formula & symmetry & case & theory & remark & result \\
\hline
bixbyite In$_2$O$_3$ & Ia$\bar{3}$, No. 206 & point defect Li$_\text{In}$, minimum-energy configuration at every charge state & DD-r²SCAN & not checked against measurements & lowest principal elastic dipole moment at charge 0 (positive sign: defect expands the lattice) -10.1 eV; intermediate eigenvalue of the elastic dipole tensor in charge state 0 (positive for lattice expansion) -1.9 eV; elastic dipole tensor, max. principal value (q = 0, > 0 for expansion) 1.6 eV \\
beta-Si$_3$N$_4$ & - & nearest-neighbor C$_\text{N}$–O$_\text{i}$ pair, minimum-energy configuration at every charge state & DD-r²SCAN & the supercell may bias an open shell's anisotropy; not checked against measurements & lowest principal elastic dipole moment at charge 0 (positive sign: defect expands the lattice) 4.9 eV; intermediate eigenvalue of the elastic dipole tensor in charge state 0 (positive for lattice expansion) 7.6 eV; elastic dipole tensor, max. principal value (q = 0, > 0 for expansion) 12.2 eV \\
cubic diamond (C) & - & point defect Al$_\text{C}$, minimum-energy configuration at every charge state & r2SCAN & - & min eig(P$_{ij}$), elastic dipole tensor, q = +1, E$_F$ − E$_{VBM}$ = 0 (positive for expansion) 26.5 eV; second-largest principal value of the elastic dipole tensor P$_{ij}$ at q = +1 with the Fermi level at the valence band edge (positive sign for expansion) 26.5 eV; elastic dipole tensor, max. principal value (q = +1, E$_F$ at VBM, > 0 for expansion) 34.0 eV \\
zinc-blende SiGe & F-43m & N on Si's site, an ordered alloy, in its lowest form at each charge & r2SCAN & the same atoms are lower as another defect; not checked against measurements & min eig(P$_{ij}$), elastic dipole tensor, q = -1, E$_F$ − E$_{VBM}$ = 0 (positive for expansion) -15.3 eV; second-largest principal value of the elastic dipole tensor P$_{ij}$ at q = -1 with the Fermi level at the valence band edge (positive sign for expansion) -15.3 eV; elastic dipole tensor, max. principal value (q = -1, E$_F$ at VBM, > 0 for expansion) 3.9 eV \\
alpha-quartz SiO2 & P3221 & C on O's site next to interstitial H, in its lowest form at each charge & HSE06 & not checked against measurements & min eig(P$_{ij}$), elastic dipole tensor, q = -1, E$_F$ − E$_{VBM}$ = 0 (positive for expansion) -0.5 eV; second-largest principal value of the elastic dipole tensor P$_{ij}$ at q = -1 with the Fermi level at the valence band edge (positive sign for expansion) 1.1 eV; elastic dipole tensor, max. principal value (q = -1, E$_F$ at VBM, > 0 for expansion) 7.6 eV \\
monoclinic HfO$_2$ & - & point defect P$_\text{Hf}$, minimum-energy configuration at every charge state & r2SCAN & not checked against measurements & min eig(P$_{ij}$), elastic dipole tensor, q = +1, E$_F$ − E$_{VBM}$ = 0 (positive for expansion) -12.6 eV; second-largest principal value of the elastic dipole tensor P$_{ij}$ at q = +1 with the Fermi level at the valence band edge (positive sign for expansion) 6.9 eV; elastic dipole tensor, max. principal value (q = +1, E$_F$ at VBM, > 0 for expansion) 12.9 eV \\
hexagonal La$_2$O$_3$ & P$\bar{3}$m1, No. 164 & point defect Sn$_\text{i}$, minimum-energy geometry along the jump path & PBEsol & a rival form or path lies close; not checked against measurements & min eig(P$_{ij}$), elastic dipole tensor, q = +4, E$_F$ − E$_{VBM}$ = 0 (positive for expansion) 15.1 eV; second-largest principal value of the elastic dipole tensor P$_{ij}$ at q = +4 with the Fermi level at the valence band edge (positive sign for expansion) 15.1 eV; elastic dipole tensor, max. principal value (q = +4, E$_F$ at VBM, > 0 for expansion) 28.8 eV \\
fluorite-type CoSi2 & Fm-3m & Mo on Co's site & PBEsol & not checked against measurements & P$_{min}$, lowest principal value of the elastic dipole tensor P$_{ij}$ (P > 0 for expansion) 3.1 eV; intermediate eigenvalue of the elastic dipole tensor (positive for lattice expansion) 16.1 eV; maximum eigenvalue of the elastic dipole tensor P$_{ij}$ (positive = expansive) 16.1 eV \\
wurtzite AlN & P63mc & Hf on Al's site next to a vacancy of Al, in its lowest form at each charge & r2SCAN & not checked against measurements & lowest principal elastic dipole moment at charge 0 (positive sign: defect expands the lattice) 3.2 eV; intermediate eigenvalue of the elastic dipole tensor in charge state 0 (positive for lattice expansion) 18.0 eV; elastic dipole tensor, max. principal value (q = 0, > 0 for expansion) 18.2 eV \\
4H-SiC & - & point defect Zn$_\text{i}$, minimum-energy geometry along the jump path & HSE06 & not checked against measurements & min eig(P$_{ij}$), elastic dipole tensor, q = +2, E$_F$ − E$_{VBM}$ = 0 (positive for expansion) 12.1 eV; second-largest principal value of the elastic dipole tensor P$_{ij}$ at q = +2 with the Fermi level at the valence band edge (positive sign for expansion) 20.7 eV; elastic dipole tensor, max. principal value (q = +2, E$_F$ at VBM, > 0 for expansion) 20.7 eV \\
alpha-Al$_2$O$_3$ & - & point defect Ta$_\text{Al}$, minimum-energy configuration at every charge state & DD-r²SCAN & the supercell may bias an open shell's anisotropy; not checked against measurements & min eig(P$_{ij}$), elastic dipole tensor, q = +1, E$_F$ − E$_{VBM}$ = 0 (positive for expansion) 12.7 eV; second-largest principal value of the elastic dipole tensor P$_{ij}$ at q = +1 with the Fermi level at the valence band edge (positive sign for expansion) 15.9 eV; elastic dipole tensor, max. principal value (q = +1, E$_F$ at VBM, > 0 for expansion) 20.5 eV \\
Ta & Im-3m & Cu on Ta's site next to a vacancy of Ta, in the lowest form on its migration path & PBEsol & this method missed its lab check & P$_{min}$, lowest principal value of the elastic dipole tensor P$_{ij}$ (P > 0 for expansion) -18.0 eV; intermediate eigenvalue of the elastic dipole tensor (positive for lattice expansion) -18.0 eV; maximum eigenvalue of the elastic dipole tensor P$_{ij}$ (positive = expansive) -16.9 eV \\
Ge & - & point defect As$_\text{i}$, minimum-energy geometry along the jump path & r2SCAN & a rival form or path lies close; this method missed its lab check & lowest principal elastic dipole moment at charge 0 (positive sign: defect expands the lattice) 7.9 eV; intermediate eigenvalue of the elastic dipole tensor in charge state 0 (positive for lattice expansion) 10.8 eV; elastic dipole tensor, max. principal value (q = 0, > 0 for expansion) 21.0 eV \\
GaP (gallium phosphide) & - & point defect P$_\text{Ga}$, minimum-energy configuration at every charge state & r2SCAN & not checked against measurements & lowest principal elastic dipole moment at charge 0 (positive sign: defect expands the lattice) -3.4 eV; intermediate eigenvalue of the elastic dipole tensor in charge state 0 (positive for lattice expansion) -3.4 eV; elastic dipole tensor, max. principal value (q = 0, > 0 for expansion) 5.9 eV \\
GaN (gallium nitride) & - & point defect Au$_\text{i}$, minimum-energy geometry along the jump path & r2SCAN & not checked against measurements & min eig(P$_{ij}$), elastic dipole tensor, q = +1, E$_F$ − E$_{VBM}$ = 0 (positive for expansion) 23.6 eV; second-largest principal value of the elastic dipole tensor P$_{ij}$ at q = +1 with the Fermi level at the valence band edge (positive sign for expansion) 26.8 eV; elastic dipole tensor, max. principal value (q = +1, E$_F$ at VBM, > 0 for expansion) 36.6 eV \\
ZnGaInO$_4$ & P2/m & technetium on the gallium site, with its cations ordered, in its lowest form at each charge & r2SCAN & the supercell may bias an open shell's anisotropy; not checked against measurements & min eig(P$_{ij}$), elastic dipole tensor, q = +2, E$_F$ − E$_{VBM}$ = 0 (positive for expansion) 5.3 eV; second-largest principal value of the elastic dipole tensor P$_{ij}$ at q = +2 with the Fermi level at the valence band edge (positive sign for expansion) 8.2 eV; elastic dipole tensor, max. principal value (q = +2, E$_F$ at VBM, > 0 for expansion) 16.6 eV \\
rutile SnO2 & P42/mnm & F on O's site next to N on O's site, in its lowest form at each charge & HSE06 & not checked against measurements & lowest principal elastic dipole moment at charge 0 (positive sign: defect expands the lattice) 0.9 eV; intermediate eigenvalue of the elastic dipole tensor in charge state 0 (positive for lattice expansion) 5.7 eV; elastic dipole tensor, max. principal value (q = 0, > 0 for expansion) 8.1 eV \\
Si & - & nearest-neighbor B$_\text{Si}$–Fe$_\text{i}$ pair, minimum-energy configuration at every charge state & HSE06 & - & min eig(P$_{ij}$), elastic dipole tensor, q = +1, E$_F$ − E$_{VBM}$ = 0 (positive for expansion) -8.2 eV; second-largest principal value of the elastic dipole tensor P$_{ij}$ at q = +1 with the Fermi level at the valence band edge (positive sign for expansion) -4.7 eV; elastic dipole tensor, max. principal value (q = +1, E$_F$ at VBM, > 0 for expansion) -4.5 eV \\
beta-Ga$_2$O$_3$ & C2/m, No. 12 & nearest-neighbor Be$_\text{Ga}$–V$_\text{Ga}$ pair, minimum-energy geometry along the jump path & r2SCAN & the pair may not be bound; a rival form or path lies close; not checked against measurements & min eig(P$_{ij}$), elastic dipole tensor, q = -4, E$_F$ − E$_{VBM}$ = 0 (positive for expansion) -5.5 eV; second-largest principal value of the elastic dipole tensor P$_{ij}$ at q = -4 with the Fermi level at the valence band edge (positive sign for expansion) -2.7 eV; elastic dipole tensor, max. principal value (q = -4, E$_F$ at VBM, > 0 for expansion) 1.2 eV \\
rock-salt ZrN & - & point defect C$_\text{i}$, minimum-energy geometry along the jump path & r2SCAN & not checked against measurements & P$_{min}$, lowest principal value of the elastic dipole tensor P$_{ij}$ (P > 0 for expansion) 11.0 eV; intermediate eigenvalue of the elastic dipole tensor (positive for lattice expansion) 22.1 eV; maximum eigenvalue of the elastic dipole tensor P$_{ij}$ (positive = expansive) 22.1 eV \\
GaAs (gallium arsenide) & - & point defect H$_\text{i}$, minimum-energy geometry along the jump path & r2SCAN & this method missed its lab check & min eig(P$_{ij}$), elastic dipole tensor, q = -1, E$_F$ − E$_{VBM}$ = 0 (positive for expansion) 0.6 eV; second-largest principal value of the elastic dipole tensor P$_{ij}$ at q = -1 with the Fermi level at the valence band edge (positive sign for expansion) 1.8 eV; elastic dipole tensor, max. principal value (q = -1, E$_F$ at VBM, > 0 for expansion) 1.8 eV \\
L12 Al3Sc & Pm-3m & Cd on Al's site & r2SCAN & not checked against measurements & P$_{min}$, lowest principal value of the elastic dipole tensor P$_{ij}$ (P > 0 for expansion) 2.6 eV; intermediate eigenvalue of the elastic dipole tensor (positive for lattice expansion) 3.7 eV; maximum eigenvalue of the elastic dipole tensor P$_{ij}$ (positive = expansive) 3.7 eV \\
MgO (magnesium oxide) & - & nearest-neighbor V$_\text{Mg}$–V$_\text{Mg}$ pair, minimum-energy configuration at every charge state & HSEsol & the supercell may bias an open shell's anisotropy; not checked against measurements & min eig(P$_{ij}$), elastic dipole tensor, q = -2, E$_F$ − E$_{VBM}$ = 0 (positive for expansion) 2.4 eV; second-largest principal value of the elastic dipole tensor P$_{ij}$ at q = -2 with the Fermi level at the valence band edge (positive sign for expansion) 7.5 eV; elastic dipole tensor, max. principal value (q = -2, E$_F$ at VBM, > 0 for expansion) 11.2 eV \\
monoclinic ZrO$_2$ & - & nearest-neighbor Cl$_\text{O}$–V$_\text{O}$ pair, minimum-energy configuration at every charge state & HSE06 & not checked against measurements & min eig(P$_{ij}$), elastic dipole tensor, q = +3, E$_F$ − E$_{VBM}$ = 0 (positive for expansion) 8.2 eV; second-largest principal value of the elastic dipole tensor P$_{ij}$ at q = +3 with the Fermi level at the valence band edge (positive sign for expansion) 11.7 eV; elastic dipole tensor, max. principal value (q = +3, E$_F$ at VBM, > 0 for expansion) 17.6 eV \\
Pt & - & nearest-neighbor W$_\text{Pt}$–V$_\text{Pt}$ pair, minimum-energy geometry along the jump path & RPBE & the same calculation in PBEsol missed its lab check & P$_{min}$, lowest principal value of the elastic dipole tensor P$_{ij}$ (P > 0 for expansion) -11.0 eV; intermediate eigenvalue of the elastic dipole tensor (positive for lattice expansion) -10.1 eV; maximum eigenvalue of the elastic dipole tensor P$_{ij}$ (positive = expansive) -10.1 eV \\
AlAs (aluminum arsenide) & - & point defect O$_\text{As}$, minimum-energy configuration at every charge state & HSE06 & not checked against measurements & min eig(P$_{ij}$), elastic dipole tensor, q = -1, E$_F$ − E$_{VBM}$ = 0 (positive for expansion) -18.3 eV; second-largest principal value of the elastic dipole tensor P$_{ij}$ at q = -1 with the Fermi level at the valence band edge (positive sign for expansion) -15.4 eV; elastic dipole tensor, max. principal value (q = -1, E$_F$ at VBM, > 0 for expansion) -2.5 eV \\
sinoite (Si$_2$N$_2$O) & - & nearest-neighbor O$_\text{N}$–V$_\text{N}$ pair, minimum-energy configuration at every charge state & HSE06 & not checked against measurements & min eig(P$_{ij}$), elastic dipole tensor, q = -2, E$_F$ − E$_{VBM}$ = 0 (positive for expansion) -12.4 eV; second-largest principal value of the elastic dipole tensor P$_{ij}$ at q = -2 with the Fermi level at the valence band edge (positive sign for expansion) 7.7 eV; elastic dipole tensor, max. principal value (q = -2, E$_F$ at VBM, > 0 for expansion) 23.1 eV \\
Rh & - & nearest-neighbor Re$_\text{Rh}$–V$_\text{Rh}$ pair, minimum-energy geometry along the jump path & r2SCAN & a rival form or path lies close; the same calculation in PBEsol missed its lab check & P$_{min}$, lowest principal value of the elastic dipole tensor P$_{ij}$ (P > 0 for expansion) -7.4 eV; intermediate eigenvalue of the elastic dipole tensor (positive for lattice expansion) -7.3 eV; maximum eigenvalue of the elastic dipole tensor P$_{ij}$ (positive = expansive) -7.3 eV \\
cubic Y$_2$O$_3$ & - & point defect Hf$_\text{Y}$, minimum-energy configuration at every charge state & r2SCAN & not checked against measurements & min eig(P$_{ij}$), elastic dipole tensor, q = +1, E$_F$ − E$_{VBM}$ = 0 (positive for expansion) -8.6 eV; second-largest principal value of the elastic dipole tensor P$_{ij}$ at q = +1 with the Fermi level at the valence band edge (positive sign for expansion) -7.8 eV; elastic dipole tensor, max. principal value (q = +1, E$_F$ at VBM, > 0 for expansion) -6.2 eV \\
zinc-blende InP & F-43m & N on P's site next to interstitial H, in its lowest form at each charge & DD-r²SCAN & - & lowest principal elastic dipole moment at charge 0 (positive sign: defect expands the lattice) -6.5 eV; intermediate eigenvalue of the elastic dipole tensor in charge state 0 (positive for lattice expansion) -6.5 eV; elastic dipole tensor, max. principal value (q = 0, > 0 for expansion) 4.3 eV \\
Cu & - & nearest-neighbor Ag$_\text{Cu}$–V$_\text{Cu}$ pair, minimum-energy geometry along the jump path & RPBE & the same calculation in PBEsol missed its lab check & P$_{min}$, lowest principal value of the elastic dipole tensor P$_{ij}$ (P > 0 for expansion) 0.6 eV; intermediate eigenvalue of the elastic dipole tensor (positive for lattice expansion) 2.4 eV; maximum eigenvalue of the elastic dipole tensor P$_{ij}$ (positive = expansive) 2.7 eV \\
α-Ti & P63/mmc & Hf on Ti's site & PBEsol & this method missed its lab check & P$_{min}$, lowest principal value of the elastic dipole tensor P$_{ij}$ (P > 0 for expansion) 3.6 eV; intermediate eigenvalue of the elastic dipole tensor (positive for lattice expansion) 3.8 eV; maximum eigenvalue of the elastic dipole tensor P$_{ij}$ (positive = expansive) 3.8 eV \\